DFT results

Calculations on BaAg2SiS4 (I-42m) with r²SCAN yield a formation energy from the elements of -1.07 eV/atom.
Calculations on Ca2ThTe4 (Cmmm) with r²SCAN yield a formation energy from the elements of -1.70 eV/atom.
With r²SCAN, we obtain for Fe2Co (I4/mmm) a formation energy from the elements of -0.17 eV/atom.
Calculations on CeYPaO6 (Imm2) with r²SCAN yield a formation energy from the elements of -3.92 eV/atom.
With HSEsol, we obtain for BaSb2Te4 (I-42d) a formation energy from the elements of -0.57 eV/atom.
With r²SCAN, we obtain for Ba3IrO6 (R-3) a formation energy from the elements of -2.21 eV/atom.
Calculations on Ca2CuIn (P2_1/m) with r²SCAN yield a formation energy from the elements of -0.31 eV/atom.
With r2SCAN+rVV10, we obtain for BiSbF (P21/c) a formation energy from the elements of -1.15 eV/atom.
With r2SCAN+rVV10, we obtain for VAg2As2 (C2/m) a formation energy from the elements of -0.14 eV/atom.
Calculations on V5Tc5O24 (P2_12_12) with HSE yield a formation energy from the elements of -1.95 eV/atom.
With r²SCAN, we obtain for Sc4MgSi2 (Ibam) a formation energy from the elements of -0.60 eV/atom.
With r²SCAN, we obtain for Nb3C (C2/m) a formation energy from the elements of -0.38 eV/atom.